| compound | symmetry | case | theory | result |
|---|---|---|---|---|
| VSnSe4 | - | sheet | DFT (PBEsol) | work function 5.42 eV |
| Ge1 Li2 Mo1 O6 | R-3 | +1.5% shear strain between [11-20] and [1-100] | optB88-vdW | strain-induced change in total energy 0.764 meV per atom; stress in shear 1.666 GPa |